First-principles data

α-cristobalite SiO<sub>2</sub>(101) surface with 4.9 single silanol groups per nm², band of the O-H stretch of weakly hydrogen-bonded OH bonded to Si (2 modes per cell) at the reacting site after the step Ta-O-H* + HfCl4 → Ta-O-HfCl3* + HCl (earlier: TaCl5 binds at O-H and loses Cl as HCl, then H2O replaces the grafted group's Cl with OH, releasing HCl (four times)), 1.6 nm² per periodic cell
functional: PBEsol
remark: the product may have lower forms
mean length of the stretching bonds: 0.982 Å